Computed values

formula  system  method  remark  result
bare Mo(110)  O atom (bonded to C, and to 3 Mo of the surface) of intact adsorbed tBuCOOH, coverage 0.89 per nm²  r2SCAN+rVV10  -  bond distance R(O–C) 1.44 angstrom; closest O–Mo contact distance to the surface 2.15 angstrom; longest O–Mo(surf) bond length 2.32 angstrom; height relative to the topmost heavy atom of the surface before adsorption 1.5 angstrom
a-SiO2 with CH3 bonded to surface Si at 4.1 groups/nm²  O atom (in a molecule with no bond to the surface; bonded to C and Hf) of intact adsorbed Hf(MeCp)2Me(OMe), coverage 0.69 per nm²  r2SCAN+rVV10  one small patch, and a learned potential made the glass  bond distance R(O–C) 1.39 angstrom; bond distance R(O–Hf) 1.95 angstrom; height relative to the topmost heavy atom of the surface before adsorption 2.3 angstrom
bare Ru(0001)  O atom (in C5H7CuO2; bonded to C and Cu) of the adsorbed product of the step Cu(acac)2 → Cu(acac)* + acac*, coverage 0.99 per nm²  r2SCAN+rVV10  the product may have lower forms  bond distance R(O–C) 1.26 angstrom; bond distance R(O–Cu) 1.90 angstrom; height relative to the topmost heavy atom of the surface before adsorption 3.2 angstrom